crystal & symmetry & case & theory & strain energy [meV per atom] & half-trace of the in-plane stress tensor (compression negative) [GPa] \\
\hline
Cu2InGaSe4 & #82 & biaxially strained by -1% in the (001) plane & PBE & 1.146 & -0.692 \\